Simulation summary

Sc6As2TeS3 (C2/m) / r2SCAN / plasma frequency: 2.98 eV / square root of the mean-square Fermi velocity: 4.12 ×10⁵ m/s / figure of merit ρ_0λ: 24.4 ×10⁻¹⁶ Ω m² / minimum plasma frequency: 2.67 eV / maximum Drude plasma frequency: 3.34 eV / best-axis ρλ: 20.2 ×10⁻¹⁶ Ω m²
Ag5Cl2PS4 (Amm2, orthorhombic) / r2SCAN / shear modulus: 9.3 GPa / elastic modulus: 26.2 GPa / Poisson's ratio (μ): 0.41 / ρ_calc: 4.94 g cm⁻³ / modulus of hydrostatic compression: 48.3 GPa / universal anisotropy index A^U: 2.1
AsMgNi (R-3m, rhombohedral) / r2SCAN / R at λ = 450 nm: 34 % / R at λ = 550 nm: 32 % / R at λ = 633 nm: 37 % / R at λ = 650 nm: 36 %
AuEuSb (P63/mmc, hexagonal) / r2SCAN+rVV10 / R at λ = 450 nm: 49 % / R at λ = 550 nm: 52 % / R at λ = 633 nm: 50 % / R at λ = 650 nm: 49 %
tungsten digermanide (I4/mmm, tetragonal) / r2SCAN / unscreened Drude plasma frequency ħω_p: 2.95 eV / unscreened plasma energy (minimum over polarisation directions): 2.67 eV / lowest plasmon energy ħω_pl: 20.90 eV / interband threshold energy E_ib: 0.95 eV / solar energy absorption of an opaque layer: 48 % / visible light transmittance of a 10 nm film: 11 %
Ag5BaIn2 (Immm, orthorhombic) / r2SCAN / volume: 23.8 Å³ per atom
Hf6NbZn5 (Immm, orthorhombic) / r2SCAN / plasma frequency: 2.61 eV / square root of the mean-square Fermi velocity: 2.49 ×10⁵ m/s / figure of merit ρ_0λ: 18.9 ×10⁻¹⁶ Ω m² / minimum plasma frequency: 2.37 eV / maximum Drude plasma frequency: 2.78 eV / best-axis ρλ: 17.3 ×10⁻¹⁶ Ω m²
Ga2La3Pt4 (C2/m, monoclinic) / r2SCAN / volume: 22.2 Å³ per atom